Simulation summary

When the reaction AlCl3* → AlCl2* + Cl* on Al-terminated RuAl(100) precovered with 1.9 tmm per nm² (1.07 nm² cell, tmm: trimethylenemethane) is calculated with harmonic transition-state theory on RPBE//rev-vdW-DF2 (remark: the saddle has no imaginary mode on a rigid slab; the saddle is mainly another motion than the bond's breaking; may be too fast, as any rise to the separated fragments isn't counted), the decadic logarithm of the forward rate coefficient in s⁻¹ at 200 °C is -0.5, the decadic logarithm of the forward rate coefficient in s⁻¹ at 300 °C is 1.8, the decadic logarithm of the forward rate coefficient in s⁻¹ at 400 °C is 3.4 and the log10 of the unblocked reaction probability per gas-surface encounter at 300 °C (no blocking by the layer) is -4.4.
When an N atom (bonded to 2 C and Zr) of intact adsorbed ZrCp(NMe2)3 on bare Al(111) (coverage 0.91 per nm²) is calculated with r2SCAN+rVV10 (remark: partly dissociated, with a bond stretched by over 18%), the minimum N–C bond length is 1.45 angstrom, the maximum N–C bond length is 1.46 angstrom, the N–Zr bond length is 2.09 angstrom and the height h above the top non-H atom of the adsorbate-free slab is 4.3 angstrom.